HSE06 gives PbSn2ZnSe3S in P1 (remark: doubtful: it includes the strain energy of another functional's geometry) a mixing enthalpy with respect to Cm PbSn2ZnS4 and Cm PbSn2ZnSe4 of 5.014 meV atom⁻¹.
sX-LDA predicts that Pb2Sn4Zn2SeS7 in P1, No. 1 (remark: doubtful: it includes the strain energy of another functional's geometry) has a mixing enthalpy with respect to Cm PbSn2ZnS4 and Cm PbSn2ZnSe4 of 2.054 meV atom⁻¹.